Computed values

When V4N2AsSb (No. 187) is calculated with DFT-PBEsol, the mean atomic volume is 12.1 Å^3/atom.
When TiWIrAl3 (No. 38) is calculated with DFT (r2SCAN), the density of states within about 0.2 eV of the Fermi energy is 0.544 states/eV per atom, the directionally averaged bare plasma frequency is 3.180 eV and the ρ0λ averaged over transport directions is 19.07 10⁻¹⁶ Ω m².
When CaLa2Cu (No. 99) is calculated with SCAN (remark: doubtful: it includes the strain energy of another functional's geometry), the formation energy is -0.04 eV atom⁻¹.
When TaTiW6 (No. 123) is calculated with DFT (r2SCAN), the formation energy is -0.07 eV atom⁻¹.
We ran hybrid DFT (HSE06) on InGaY4N6 (No. 8) (remark: doubtful: it includes the strain energy of another functional's geometry) and found that its formation energy is -1.10 eV atom⁻¹.
We ran optB88-vdW on MnCo (No. 221) ((110)-plane biaxial strain: +2.4%) and found that its net magnetization is 2.03 Bohr magnetons per atom.
We ran r2SCAN+rVV10 on Sn2Sb2Te5 (No. 164) and found that its lowest Γ-point phonon frequency excluding acoustic modes (imaginary reported as negative) is 26.37 cm⁻¹.
When L12 PtAu3 (Pm-3m) is calculated with r2SCAN+SOC, the density of states within about 0.2 eV of the Fermi energy is 0.461 states/eV per atom and the mean carrier speed at the Fermi energy is 6.864 10⁵ m/s.
When BaPdAlSi2 (No. 119) is calculated with DFT (r2SCAN), the c-axis resistivity–mean free path product is 28.78 10⁻¹⁶ Ω m².
We ran DFT-PBEsol on La2In2TeSe3 (No. 6) and found that its shear modulus (VRH average) is 35.04 GPa, its Hill-averaged Young's modulus is 88.24 GPa, its Poisson's ratio νH in the Hill approximation is 0.259, its longitudinal wave speed cL in a polycrystal is 3.977 km s⁻¹, its polycrystalline transverse sound velocity is 2.268 km s⁻¹ and its ΘD (elastic) is 251.5 K.
We ran r2SCAN+D3(BJ) on In3Ga5Se5S3 (No. 156) ((0001)-plane biaxial strain: -0.75%) and found that its lowest Γ-point phonon frequency excluding acoustic modes (imaginary reported as negative) is 12.48 cm⁻¹.
When ZnCdSb2P2 (No. 1) is calculated with MACE-MPA-0 (machine-learned potential), the mean atomic volume is 26.0 Å^3/atom.